According to HSE06 hybrid DFT, the point defect Ag_Ge in rutile germanium(IV) oxide [P4₂/mnm, no. 136] (charge -1, spin 1, about D2h symmetry, nucleus: Ge with 6 O at 1.82 to 1.92 Å, 3.46 Å from the atom with the most spin, mean of 4 alike) has a quadrupole coupling eQVzz/h of ⁷³Ge of 30.4 MHz, a field-gradient asymmetry η of 0.48, a net spin on the atom (in its Voronoi cell) of 0.002 electrons, a net p spin on the atom (in its PAW sphere) of 0.001 electrons and a net d spin on the atom (in its PAW sphere) of 0.001 electrons.